Calculated properties

[DFT-PBEsol] La2B4O8BrCl (space group No. 1): enthalpy of mixing ΔH_mix from the P-1 end members LaB2O4Cl and LaB2O4Br = 1.445 meV atom⁻¹